Calculated properties

| crystal | system | method | remark | result |
|---|---|---|---|---|
| reaction H2* + Br* → HBr* + H* on Mo/N-terminated β-Mo2N(001) | - | r2SCAN+rVV10//rev-vdW-DF2 | not checked against measurements | reaction energy for separately adsorbed reactants and products 2.04 eV |
| [Mn(OH)2(H2O)4] dissolved in water | octahedral coordination, spin sextet | ωB97M-V/SMD//B3LYP-D4 with 12 explicit outer waters | - | ⟨Σq_IAO⟩ of the outer waters -0.11 e |
| vacuum-separated HfO2 (011) slab containing 8 cation layers and constructed from the monoclinic structure (space group P21/c) | each surface carrying 1 added HCl per 37 Å² | r2SCAN+rVV10 | not checked against measurements | average Bader charge per cation in cation layer 1 from each surface, both sides averaged 2.62 e; average Bader charge per cation in cation layer 2 from each surface, both sides averaged 2.65 e; average Bader charge per cation in cation layer 3 from each surface, both sides averaged 2.65 e; average Bader charge per cation in cation layer 4 from each surface, both sides averaged 2.65 e |
| Mo(110) surface with a 1/2 ML (2×1) oxygen overlayer in threefold sites | C atom (in C2H5; bonded to 2 H and C, and to 2 Mo of the surface) of reacted AlEt3 (split into C4H10Al (on O) and C2H5 (on Mo)), adsorption density 0.89 nm⁻² | RPBE ΔSCF on r2SCAN+rVV10 geometries | its lab check passed, but had no case like this; other products may be lower | C 1s XPS peak position on a Fermi-referenced binding-energy scale calibrated with one measured line 283.62 eV |